r²SCAN predicts that an O atom (bonded to 1 In, 1 Ga and 2 Zn; 2.88 Å from the defect) at an O vacancy (charge +2; the missing O was bonded to 1 In, 2 Ga and 1 Zn; nearest metals In at 2.2 Å, Zn at 2.4 Å, Ga at 2.5 Å, Ga at 2.8 Å and In at 3.1 Å) in amorphous InGaZnO₄ generated with a cooling rate of 3 K/ps (remark: not checked against measurements; a learned potential made the glass; without the cell's charged background, about 0.2 eV higher per unit of positive charge; with the core hole its sign may differ) has an initial-state O 1s binding-energy shift (relative to its element's mean in the defect-free film) of 0.73 eV and an initial-state O 1s binding-energy shift (relative to the same atom without the defect) of 0.28 eV.